LaScTcO6 (C2); r2SCAN; E above hull 68 meV atom⁻¹; cohesive energy 6.26 eV atom⁻¹; density 5.21 g/cm3
Sr2Sc2Si2O (I4/mmm); r2SCAN; mean Bader basin volume V$_{Bader}$ of Sr 20.8 Å³; mean Bader basin volume V$_{Bader}$ of Sc 11.1 Å³; mean Bader basin volume V$_{Bader}$ of Si 39.8 Å³; mean Bader basin volume V$_{Bader}$ of O 13.4 Å³
La$_3$Ni$_2$Ga$_4$ (C2/m, No. 12); r2SCAN; formation enthalpy -0.6 eV atom⁻¹
SrPtSb (P6$_3$/mmc, No. 194); r2SCAN+rVV10; density of electronic states at ε$_F$ 0.53 per eV per atom
La$_3$Ta$_2$P$_2$N$_4$ (I4/mmm, No. 139); r2SCAN; modulus of the nitrogen nuclear quadrupole coupling e²Qq/h 1.61 MHz; highest nuclear quadrupole resonance frequency of nitrogen 1.35 MHz
Y$_2$Pd$_6$P (Fm$\bar{3}$m, No. 225); r2SCAN (remark: elastically unstable); density 8.93 g/cm3
Sr2ZnBiSb (Cmc21); r2SCAN+rVV10; pressure coefficient of the band gap dE_g/dP 47.0 meV/GPa; calculated band-gap deformation potential dE_g/d ln V -1.53 eV; calculated a$_V$ (lowest direct gap) -1.53 eV; bulk modulus (K) 32.5 GPa
Y$_3$Ga$_2$Ge$_3$ (I4cm, No. 108); r2SCAN; bandwidth of hyperbolic dispersion 0.00 eV; average interband ε₂ between 800 and 2500 nm 38
Cm2AsSe (R-3m); r2SCAN+rVV10; Cm-6d N(E$_F$) in states per eV per Cm atom 0.53; Cm-5f N(E$_F$) in states per eV per Cm atom 0.19; As 4s projected DOS at the Fermi level (states/eV per As atom) 0.002; As 4p projected DOS at the Fermi level (states/eV per As atom) 0.068; Se 4p projected DOS at the Fermi level (states/eV per Se atom) 0.060
CoMnTeO6 (P42nm); HSE06; calculated band gap E$_g$ 1.1 eV
CaFeV(P2O7)2 (P1); r2SCAN+U shifted to the HSE06 gap; zero-frequency electronic refractive index 1.77; electronic contribution to the dielectric constant 3.15; index of refraction at 589 nm 1.78; optical birefringence (λ → ∞) 0.093; 589 nm birefringence 0.258; threshold energy for direct absorption of 1 per micrometer 1.85 eV
Cr3NiP4 (Pm); r2SCAN; atomic volume 13 Å^3/atom